Computed values

Calculations on K substituting for Cs (site 3 of 4) in Cs2PbO2 (space group P-1) (1 in 16) with PET-OMat-S (machine-learned potential) yield a substitution energy of 0.02 eV.
Calculations on N incorporated on the O sublattice in In2BaO4 (space group I41/amd, #141) (1/16 substitution) with HSE06 (remark: doubtful: it includes the strain energy of another functional's geometry) yield a substitution energy of 4.82 eV.
With PBEsol, we obtain for S incorporated on the O sublattice (site 2 of 8) in AlW3O8 (space group P-1, #2) (1/32 substitution) a substitution energy of 3.93 eV.
With LDA, we obtain for In incorporated on the Sn sublattice in ordered Sn0.2Si0.8 (space group Imm2, #44) (1/10 substitution) (remark: doubtful: it includes the strain energy of another functional's geometry) a substitution energy of 0.59 eV.
Calculations on C incorporated on the N sublattice (site 6 of 8) in Al2Zn3Si3N8 (space group Pm, #6) (1/16 substitution) with HSE06 (remark: doubtful: it includes the strain energy of another functional's geometry) yield a substitution energy of 1.42 eV.
With LDA, we obtain for P incorporated on the Te sublattice in HgCd2SeTe2 (space group C2, #5) (1/8 substitution) (remark: doubtful: it includes the strain energy of another functional's geometry) a substitution energy of 1.10 eV.
Calculations on Mo incorporated on the Ta sublattice in NbTaK2O6 (space group Cm, #8) (1/4 substitution) with PBEsol yield a substitution energy of 3.47 eV.
With r²SCAN, we obtain for Ti incorporated on the Zr sublattice in PdZrAs (space group P31m, #157) (1/9 substitution) a substitution energy of 0.68 eV.
Calculations on Ru incorporated on the Fe sublattice in FeTiO4 (space group I-4m2, #119) (1/5 substitution) with r²SCAN (remark: doubtful) yield a substitution energy of 0.24 eV.
Calculations on Sn incorporated on the In sublattice in InIr2Zr (space group I4/mmm, #139) (1/8 substitution) with PBEsol yield a substitution energy of -0.19 eV.
With r²SCAN+rVV10, we obtain for Sr incorporated on the Ba sublattice in Bi3TiBa (space group P63/mmc, #194) (1/6 substitution) (remark: doubtful: it includes the strain energy of another functional's geometry) a substitution energy of 0.60 eV.
With TM, we obtain for Br incorporated on the Cl sublattice in NaO2Cl (space group C2/c, #15) (1/6 substitution) (remark: doubtful: it includes the strain energy of another functional's geometry) a substitution energy of 0.10 eV.
With PBEsol, we obtain for Se incorporated on the Cd sublattice in wurtzite CdTe (space group P63mc, #186) (1/18 substitution) a substitution energy of 2.03 eV.
Calculations on W incorporated on the Zr sublattice in NbZr3Hf3N8 (space group R-3m, #166) (1/6 substitution) with r²SCAN yield a substitution energy of 3.64 eV.
Calculations on Ba incorporated on the La sublattice in ScLaGeO5 (space group C2/c, #15) (1/4 substitution) with HSE06 yield a substitution energy of 3.92 eV.
Calculations on S incorporated on the As sublattice (site 2 of 5) in Al3Ga3PAs5 (space group P1, #1) (1/10 substitution) with PBEsol (remark: doubtful) yield a substitution energy of -0.02 eV.